Simulation summary

dissociation of SiH3CH3* into CH3* and SiH3* on the Ni/Si-terminated NiSi(111) surface precovered with 2.6 Si atoms per nm², periodic surface cell of 1.16 square nanometres by rev-vdW-DF2 (remark: this method missed its lab check on clean surfaces' barriers) -> energy barrier for the surface reaction from the adsorbed initial state 1.41 eV, reverse activation energy relative to the separately adsorbed products 2.19 eV, TS energy vs. gas-phase reactant 1.10 eV
decomposition of SiBr2I* into SiBrI* and Br* over Si/Ti-terminated TiSi2(131) in the C54 phase (lattice constants ordered a < b < c) by optB88-vdW//rev-vdW-DF2 (remark: the same calculation in rev-vdW-DF2 missed its lab check) -> energy barrier for the surface reaction from the adsorbed initial state 0.12 eV
the reaction SiCl3* → SiCl2* + Cl* on Si/Ti-terminated Ti5Si3(0001) by rev-vdW-DF2 (remark: this method missed its lab check; the program warned about an electronic state; the barrier may be too low, as DFT didn't follow the whole path) -> energy barrier for the surface reaction from the adsorbed initial state 0.63 eV
SiFI2(ads) → SiFI(ads) + I(ads) on Si-terminated Mo5Si3(110) by RPBE//rev-vdW-DF2 (remark: further bonds break past the saddle) -> energy barrier for the surface reaction from the adsorbed initial state 0.03 eV
reaction Ir(EtCp)(chd)* → Ir(cyclo[CH2CHCHCHCHCH])(EtCp)* + H* on Ir(211), chd: 1,3-cyclohexadiene by rev-vdW-DF2 (remark: this method missed its lab check; an adsorbate's ring lies on the surface, and has nearly left its metal; DFT didn't follow the whole path) -> energy barrier for the surface reaction from the adsorbed initial state 0.13 eV
reaction MoHCp(CO)3* → MoHCp(CO)2* + CO* on Mo(110) precovered with 1.7 (Cp) per nm², periodic surface cell of 1.75 square nanometres by rev-vdW-DF2 (remark: this method missed its lab check on clean surfaces' barriers; an adsorbed state may be short-lived; it may split as it lands; an earlier saddle may be higher) -> energy barrier for the surface reaction from the adsorbed initial state 0.12 eV
the reaction Co(CH3C(O)CC(CH3)O)(acac)2* → Co(acac)2* + CH3C(O)CC(CH3)O* on Co/Si-terminated CoSi2(110), acac: acetylacetonate by rev-vdW-DF2 (remark: this method missed its lab check; the barrier may be too low, as DFT didn't follow the whole path; the saddle is mainly another motion than the bond's breaking) -> energy barrier for the surface reaction from the adsorbed initial state 0.17 eV
reaction Ni(EtCp)* → Ni* + (EtCp)* on Al-terminated Ni2Al3(10-11) by rev-vdW-DF2 (remark: this method missed its lab check; the surface itself rearranges; DFT didn't follow the whole path) -> energy barrier for the surface reaction from the adsorbed initial state 1.77 eV